Calculated properties

r2SCAN meta-GGA gives Ca$_{2}$ZrPbO$_{6}$ in R3, No. 146 a hole mass (harmonic mean over directions) of 2.377 m_e, a shear modulus (Hill average) of 64.96 GPa, a Young's modulus (Hill average) of 168.9 GPa, an elastic constant C11 of 253.7 GPa, an elastic constant C12 of 120.5 GPa and an elastic constant C13 of 91.96 GPa. DFT-LDA gives ScAl$_{2}$N$_{3}$ in Cm, No. 8 a calculated widest gap near the Fermi level of 3.406 eV and a calculated gap between filled and empty levels of 3.406 eV. DFT-LDA gives the (110) face of SnSi$_{3}$C$_{2}$Ge$_{2}$ in Fmm2, No. 42 (film thickness 12.3 Å) an electron affinity of 4.52 eV. HSEsol predicts that the (11$\bar{2}$0) face of CdInSbS in R3m, No. 160 (film thickness 11.0 Å) has an ionization energy of 5.31 eV.